Calculated properties

With DFT-PBEsol, we obtain for SbSnTa6W5 (P4mm) a shear elastic modulus of 62 GPa and a Young modulus of 166 GPa.
Calculations on CuGaSeTe (Cc) with r2SCAN+rVV10 yield a calculated density of 5.84 g/cm³, an energy above the convex hull of competing phases of 14 meV/atom and an E_coh of 3.51 eV atom⁻¹.
Calculations on a neutral O monovacancy in B2NiO6Sn (R-3) with DFT-r2SCAN yield a M_tot(with vacancy) − M_tot(pristine) of 0.00 μB.
Calculations on Cl38FHK8Sn7Sr9 (P1) with r2SCAN+rVV10 yield a K_0 of 27 GPa.
With r2SCAN+rVV10, we obtain for low-BaO5Si2 a K_0 of 60 GPa.
With DFT-HSE06, we obtain for Ba2F7Tl (P2_12_12_1) a calculated smallest direct band-gap energy E_g,dir of 5.69 eV.
Calculations on the (12-32) surface of Ca2Ag17 (R-3m) with DFT-r2SCAN yield a specific surface energy of 0.89 J/m^2.
With HSE06, as a correction to r2SCAN+rVV10, we obtain for a (0001) slab of B2F12Hg3 (R-3) (remark: about 2.1 eV less on a face of like energy) an IP_HSE06 of 11.84 eV and an E_vac − E_CBM (HSE06, most stable face) of 8.12 eV.
Calculations on Ta2Nb3O11Cl2 (Amm2) with r2SCAN+D4 yield a magnetic moment per atom of 0.00 μ_B/atom.
Calculations on a (110) slab of In6IrLi5Pd4 (F-43m) with DFT-r2SCAN yield a ΔE_ads of undissociated CH4 at the r²SCAN level of -0.22 eV.
With DFT-r2SCAN, we obtain for MgSe (P6_3/mmc) a heat of formation of -1.46 eV atom⁻¹. In experiments on MgSe (phase not stated), the formation enthalpy is -1.41 eV/atom (298 K).
With r2SCAN+rVV10, we obtain for alpha-CuInSe2 a magnetic moment per atom of 0.00 μ_B/atom.
Calculations on the (105) surface of Tb3Ni4P4 (Immm) (no spin) with DFT-r2SCAN yield a specific surface energy of 1.45 J/m^2.
With DFT-r2SCAN, we obtain for perovskite-type CdGeO3 a heat of formation of -1.56 eV atom⁻¹.
With DFT-HSE06, we obtain for CrO4Sr (Ia-3d) a calculated smallest direct band-gap energy E_g,dir of 4.12 eV.
Calculations on a (010) slab of perovskite GaO3Y with r2SCAN+rVV10 yield a specific surface energy of 1.67 J/m^2.
With DFT-r2SCAN, we obtain for Zr12As13 (P-3m1) a volume per atom of 20.8 Å3/atom.
Calculations on defect chalcopyrite Ga2HgS4 with NEVPT2 yield a Co(II) ⁴T1(F) d–d band energy of 0.82 eV and an E(⁴T_1(P)) of Co²⁺ of 2.38 eV.
Calculations on LiPt3Si6 (Immm) with DFT-r2SCAN yield a calculated electronic band gap of 0.00 eV.
With DFT-r2SCAN, we obtain for Ge2P6Sn5Zn3 (I-43m) a calculated density of 4.83 g/cm³, an energy above the convex hull of competing phases of 37 meV/atom and an E_coh of 3.23 eV atom⁻¹.
With DFT-HSE06, we obtain for GdNbO6Ti (P2_1/c) a calculated electronic band gap of 5.04 eV.
With r2SCAN+rVV10, we obtain for the (100) surface of CuInHfS4 (P4122) (remark: may be polar) a specific surface energy of 0.79 J/m^2.
With DFT-r2SCAN, we obtain for Ag2O2Sr (I4_1/amd) a heat of formation of -1.28 eV atom⁻¹.
With DFT-r2SCAN, we obtain for the (213) surface of Rh2HfGa (I4/mmm) a work function of 4.30 eV.